Calculated properties

TiMo3W2PtAl (#6) by MACE-MPA-0 (machine-learned potential) → incompressibility 258 GPa
(11-20) hexagonal palladium monotelluride surface, 6.2 Å film by HSE12s (remark: doubtful: it includes the strain energy of another functional's geometry) → E_surf 0.45 J/m2
Sc6ZnBi2 (#189) by PBEsol (remark: without LO-TO splitting) → highest Γ-point phonon frequency 229 cm^-1
(010) ordered Sb2Se1.5Te1.5 surface (#71), 6.0 Å film by r2SCAN (remark: doubtful) → D(E) averaged from about 0.2 eV below to about 0.2 eV above E_F 0.413 states/eV per atom
(10-10) CaMgPt2Al2 surface (#164), 3.8 Å film by PBEsol → E_surf 1.70 J/m2
kesterite-type Cu2ZnGeTe4, tantalum incorporated on the copper sublattice (TaCu) (site 2 of 2), 1 in 8 by LDA → computed energy of the lowest unoccupied state relative to the highest occupied state 0.000 eV
HfZrGe2O8 (#6), neutral oxygen vacancy (VO) (site 6 of 8), 24-atom cell, from the pure elements by PBEsol → defect formation enthalpy ΔH_f 4.48 eV
(110) Zr5Zn4Ga surface (#123), 6.5 Å film by PBEsol → E_surf 1.73 J/m2
orthorhombic tungsten diphosphide, chromium incorporated on the tungsten sublattice (CrW), 1 in 12 by PBEsol → energy of substitution 0.10 eV
(100) LaPt2Zn2 surface (#139), 8.0 Å film by r2SCAN+SOC → electron work function 3.76 eV
(110) CoNiZnGe surface (#216), 6.0 Å film by PBEsol → E_surf 1.35 J/m2
Cs2CdS2 (Ibam), Cu substituting for Cd, 1 in 6 by HSE06 → computed largest E_g near the Fermi energy 1.515 eV, computed energy of the lowest unoccupied state relative to the highest occupied state 1.515 eV, net spin magnetic moment per cell 1 μB, max. atomic spin moment m_s 0.513 μB
Y4SnN2S (#187), selenium incorporated on the sulfur sublattice (SeS), 1 in 4 by BLYP (remark: doubtful: it includes the strain energy of another functional's geometry) → energy of substitution 0.66 eV
Ti4Ta4C7N (#43), far pair by HISS → D(E) averaged from about 0.4 eV below to about 0.4 eV above E_F 0.220 states/eV per atom
TaNi2Al3 (P4/mmm) by PET-OMat-S (machine-learned potential) → incompressibility 159 GPa
(11-20) Ru4RhNi surface (#156), 5.3 Å film by PET-OMat-S (machine-learned potential) → E_surf 2.89 J/m2
VW4Si10 (Fmmm), neutral W vacancy (site 2 of 2), 45-atom cell by vdW-DF3-opt2 → D(E) averaged from about 0.4 eV below to about 0.4 eV above E_F 0.258 states/eV per atom
(100) IrAu2Zn5 surface (#139), 4.0 Å film by LDA → computed energy gap 0.00 eV
Rh8Pt3 (#12), gold incorporated on the rhodium sublattice (AuRh) (site 1 of 4), 1 in 24 by HSE06 (remark: doubtful: it includes the strain energy of another functional's geometry) → energy of substitution 0.72 eV
rock salt burnt lime (#225), scandium incorporated on the calcium sublattice (ScCa), 6.25% Sc by PBEsol (remark: doubtful: the moment doesn't fit the electron count, so bands are partly filled on this k-mesh) → net spin magnetic moment per cell 0.778 μB, max. atomic spin moment m_s 0.110 μB
CsRb3K2Bi2 (#156), neutral cesium on the potassium site (CsK) (next to 3 Bi, 3 Cs and 3 Rb), 32-atom cell by mBEEF → computed largest E_g near the Fermi energy 0.259 eV, computed energy of the lowest unoccupied state relative to the highest occupied state 0.259 eV
ordered Sn0.125Si0.375Ge0.5 (#42), indium incorporated on the tin sublattice (InSn), 1 in 4 by HSE06 (remark: doubtful: the cell isn't fully relaxed) → computed largest E_g near the Fermi energy 0.845 eV, computed energy of the lowest unoccupied state relative to the highest occupied state 0.000 eV
(001) moly disilicide surface (#62), 16.7 Å film by HISS → electron work function 3.68 eV [lab value: MoSi2 (I4/mmm): work function = 4.73 eV]
Ta4PtNi, (101) surface slab, about 8 Å thick, with Pd for the outermost Ni by PBEsol → D(E) averaged from about 0.2 eV below to about 0.2 eV above E_F 1.009 states/eV per atom
TiMo11 (#12) by r2SCAN → unit-cell parameter a 4.456 Å, unit cell dimension b 13.35 Å, c 6.298 Å
CsCuS (#63), neutral sulfur on the copper site (SCu), 36-atom cell, from the pure elements by MACE-MPA-0 (machine-learned potential) → defect formation enthalpy ΔH_f 0.60 eV
Zr5Al3 (Fmmm) by EAM (force field) (remark: doubtful: it relaxed to a cell whose proportions differ from the given one's by over 8%) → θ_D from elastic constants 224.2 K
Zr2TaSe2S3Te (#8) by vdW-DF3-opt1 → cell volume per atom 23.2 Å3/atom
(010) Li2PbGeS3Se surface (#8), 9.2 Å film by HSE03 → computed minimum direct band gap 2.817 eV
BaIrSbO6 (#149), neutral native antimony interstitial (Sb(i)), 27-atom cell by PBEsol → net spin magnetic moment per cell 1 μB, max. atomic spin moment m_s 0.266 μB
Cu2HfS3 (#11) by B1WC → onset energy of strong light absorption (abs. coeff. 10/μm) 2.684 eV, 589 nm reflectivity 27.64 %, refractive index n (λ = 589 nm) 3.205, extinction coefficient at 589 nm 0.190, refractive index n (λ = 193 nm) 2.040, extinction coefficient at 193 nm 1.321
Ir2NiO6 (#136) by SevenNet-l3i5 (machine-learned potential) → cell volume per atom 10.9 Å3/atom